Computed values

Compound  Case  Functional  Transition-state C–O bond length for the bond being broken [Å]  TS imaginary mode frequency with a frozen slab (absolute value) [1/cm]  net atomic Bader charges summed over the adsorbate in the transition state [e]  ZPE difference between transition state and initial state [eV]
step HCOOH* → HCO* + OH* on the (111) surface of iridium precovered with 1.2 (EtCp) per nm²  slab cell with a surface area of 1.61 nm²  rev-vdW-DF2  1.91  252  -0.62  -0.02